4-cation-layer unsupported (101) slab of anatase TiO2 (space group I41/amd), 2×1 supercell, 4 HF adsorbed on each surface per 39 Å² cell by r²SCAN+rVV10 (remark: not checked against measurements) -> surface energy (mean of both faces, relative to the crystal and free HF at 0 K) -1.04 J/m2, energy change from the bare film (per HF taken up, negative if favorable) -1.135 eV
amorphous indium gallium zinc oxide with an atomic ratio of In:Ga:Zn = 1:1:2, H atom (of a hydroxyl; nearest O at 0.966 and 2.62 Å; its O has Zn at 1.91 Å (which has 4 O), Zn at 2.05 Å (5 O)) at interstitial H (charge -1; as a hydroxyl; nearest metals Zn at 2.5 Å, Zn at 2.6 Å, Ga at 2.9 Å, In at 3.4 Å and Ga at 3.5 Å) by HSE06 on r²SCAN geometries (remark: such values missed their lab check, which had only other elements; a learned potential made the glass; metals trap two of the electrons, and in HSE06 such forms are almost never as stable as charge +1) -> quadrupole coupling C_Q of ²H 0.305 MHz, field-gradient asymmetry η 0.06
Sr-doped anatase TiO2 with 1 Sr substituting for Ti and 1 oxygen vacancy per 16 formula units, lowest arrangement found, stress-free, space group Pm, the ideal anatase cell's axes a ≤ b, single domain at 0 K and fixed strain by r²SCAN+rVV10 with PBEsol's Born charges and ε∞ (remark: this method missed its lab check; the cell is polar, so this may be a frozen ferroelectric's response) -> mean static permittivity 41.4, static permittivity along a 38.0, static permittivity along b 63.2, static permittivity along c 22.9
amorphous indium gallium zinc oxide with an atomic ratio of In:Ga:Zn = 2:1:3, O atom (neighbours Ga at 1.87 Å (which has 4 O), In at 2.15 Å (6 O), In at 2.19 Å (5 O), In at 2.62 Å (5 O); 2.85 Å from the defect) at interstitial H (charge -1; as H on metal; nearest metals In at 1.7 Å, Ga at 2.6 Å, Zn at 2.7 Å, Ga at 2.8 Å and Zn at 3.1 Å) by LAK on r²SCAN geometries (remark: such values missed their lab check; a learned potential made the glass; usually not the lowest form at this charge; includes a lasting rearrangement of the glass) -> quadrupole coupling C_Q of ¹⁷O 3.71 MHz, field-gradient asymmetry η 0.19
appearance of F⁺ from gaseous C2F3 under electron impact (co-products: CF2C + 2 e⁻), parent molecule: trifluorovinyl radical by B2GP-PLYP-D3(BJ)//ωB97X-D3(BJ) (remark: not checked against measurements) -> thermochemical threshold energy at 0 K 21.86 eV
elementary step CH2CH* + * → CH2* + CH* on Ru(10-15) by harmonic transition-state theory on r²SCAN+rVV10//rev-vdW-DF2 (remark: the same calculation in rev-vdW-DF2 missed its lab check on barriers) -> log10 of the forward rate constant in s⁻¹ (200 °C) 1.1, log10 of the forward rate constant in s⁻¹ (300 °C) 3.3, log10 of the forward rate constant in s⁻¹ (400 °C) 4.8, log10 of the backward rate constant in s⁻¹ (300 °C, per site at unit coverages) -1.3
bare (100)-oriented germanium surface with asymmetric dimers in a primitive (2×2) pattern, I atom (bonded to Ge of the surface) of reacted SiH2I2 (split into H2ISi (on Ge) and I (on Ge)), adsorption density 0.78 nm⁻² by HSE06 ΔSCF on r²SCAN+rVV10 geometries (remark: its lab check passed, but had no case like this; other products may be lower) -> core-level I 3d5/2 binding energy (from the vacuum level of the adsorbate-free surface, calibrated to one measured line) 624.02 eV
α-quartz SiO2 [P3221], Mg on Si's site next to N on O's site, charge -1, spin 1, about C1 symmetry, nucleus: O with 2 Si at 1.60 to 1.62 Å, 2.69 Å from the atom with the most spin by DFT-HSE06 -> isotropic ¹⁷O hyperfine coupling a -1.23 MHz, axial ¹⁷O hyperfine coupling b (A∥ = a + 2b) -2.80 MHz, quadrupole coupling eQVzz/h of ¹⁷O -5.19 MHz, field-gradient asymmetry η 0.32, net spin on the atom (in its Voronoi cell) 0.033 electrons, net s spin on the atom (in its PAW sphere) 0.001 electrons
monoclinic HfO2 [#14], Hf interstitial (Hf_i), spin state with total moment 1 μB for defect charge +1 and 0 μB for defect charge 0, metastable form of the defect at charge +1 by HSE06 + one-dimensional multiphonon theory (remark: near or past the s-wave limit, so it only shows fast capture; depends on where the coupling is taken; such values missed their lab check badly, and real capture can be far faster) -> direct multiphonon capture cross-section at 300 K (electron capture at charge +1) 5.2e-14 cm², direct multiphonon capture cross-section at 150 K (electron capture at charge +1) 7.5e-14 cm², direct multiphonon capture cross-section at 450 K (electron capture at charge +1) 4.4e-14 cm², direct multiphonon capture coefficient at 300 K (electron capture at charge +1) 4.8e-07 cm³/s, activation energy of the capture cross-section near 300 K (electron capture at charge +1) -0.01 eV
one additional O atom incorporated in an amorphous TiN matrix, average over structural realizations, tunnelling omitted by PBEsol + harmonic transition-state theory on rescaled r²SCAN geometries and vibrations (remark: not checked against measurements; a most stable site has a host atom moved to another place, and a lower one may have been missed; leaves out a cell with no converged saddle; for H in metallic glasses such barriers are mostly above the measured ones; a learned potential made the glass; may be off by several orders of magnitude) -> log10 of the diffusivity in m²/s (25 °C) -64.5, log10 of the diffusivity in m²/s (100 °C) -52.9, log10 of the diffusivity in m²/s (400 °C) -32.4
monoclinic ZrO2 [#14], Sn substitutional on Zr (Sn_Zr), 1e20 neutral defects per cm³ at 300 K, in the relaxation time approximation by HSE06 (partly with r²SCAN force constants) + T-matrix and Boltzmann transport (remark: the same calculation in r2SCAN missed its lab check; the host's anharmonic force constants fit less well than usual) -> phonon frequency (below which 50% of the heat is carried) 2.8 THz, phonon mean free path (below which 50% of the heat is carried) 26 nm
Zn solute at the fcc Cu Σ5 (001) twist grain boundary, solute coverage of one atom per 0.64 nm² by DFT-PBEsol (remark: the same calculation in r2SCAN missed its lab check) -> segregation energy from a substitutional site in bulk Cu (negative if bound) (most stable site) -0.13 eV
Pt3Sb2 (platinum antimonide) [#72], r²SCAN meta-GGA geometry, axes labelled b, a, c from longest to shortest by DFT-PBEsol -> product ρλ of resistivity and mean free path (constant mean free path, along a) 27.2 ×10⁻¹⁶ Ω m², product ρλ of resistivity and mean free path (constant mean free path, along b) 20.9 ×10⁻¹⁶ Ω m², product ρλ of resistivity and mean free path (constant mean free path, along c) 21.7 ×10⁻¹⁶ Ω m², product ρλ of resistivity and mean free path (constant mean free path, from the conductivity's mean over directions) 22.9 ×10⁻¹⁶ Ω m²
molecule of O2 occupying an interstice of the amorphous Ga2O3 network, EF = E_CBM, with respect to O2(g), site bordering a void, geometry at charge 0: spin-triplet O2, both O atoms without metal bonds by DFT-r2SCAN (remark: a learned potential made the glass; not checked against measurements, and a related check on crystals missed; without dispersion; one site in one model) -> formation energy (charge 0) 0.26 eV, formation energy (charge -1) -0.56 eV, formation energy (charge -2) -1.05 eV
gaseous (N,N'-diisopropylacetamidinato)copper dimer ([Cu(iPr-amd)]2), Cu atom (bonded to 2 N; one of 2 alike), free molecule by r²SCAN ΔSCF on r²SCAN+rVV10 geometries (remark: its lab check passed, but lacked some of these elements; less sure for a transition metal in a compound) -> core-level Cu 2p3/2 binding-energy shift (relative to Cu bonded to 2 O and 2 C in gaseous Cu(hfac)(vtms)) -2.18 eV, initial-state part of the Cu 2p3/2 shift (relative to Cu bonded to 2 O and 2 C in gaseous Cu(hfac)(vtms)) -2.26 eV, final-state (screening) part of the Cu 2p3/2 shift (relative to Cu bonded to 2 O and 2 C in gaseous Cu(hfac)(vtms)) 0.08 eV
NH2 adsorbed on the clean TiN(100) surface, not dissociated, surface concentration 0.86E14 cm-2 by r²SCAN+rVV10 -> net Bader charge on the adsorbate -0.56 e, work function change on adsorption 0.07 eV, magnitude of the adsorbate's Hirshfeld spin moment 0.00 μB